Calculated properties

low-density a-InGaZnO4 (ρ = 5.24 g/cm³), Zn atom (bonded to 4 O; 3.41 Å from the defect) at an O vacancy (charge +2; the missing O was bonded to 1 In, 1 Ga and 1 Zn; nearest metals In at 1.8 Å, Zn at 2.1 Å, Ga at 2.5 Å, Zn at 2.8 Å and Zn at 3.1 Å) by r2SCAN (remark: not checked against measurements; a learned potential made the glass; includes a lasting rearrangement of the glass; without the cell's charged background, about 0.2 eV higher per unit of positive charge; with the core hole its sign may differ) → initial-state Zn 1s binding-energy shift (relative to its element's mean in the defect-free film) 0.26 eV, initial-state Zn 1s binding-energy shift (relative to the same atom without the defect) 0.37 eV
Si on the Hf sublattice at the 180° domain boundary on (100) in polar orthorhombic Hf0.5Zr0.5O2 (Pca2_1, No. 29), with the tetragonal pattern reversed and the polar layers in register, cations ordered in planes that alternate along c, charge 0, defect at (0, 0, 0) of the non-polar parent's cell, one defect per 51 Å² of wall by PBEsol on r²SCAN+rVV10 geometries (remark: not checked against measurements; the defect partly reverses its neighbours; the wall doesn't stay at some places; the wall slides freely from some places) → binding energy to the wall (positive if they attract) 0.088 eV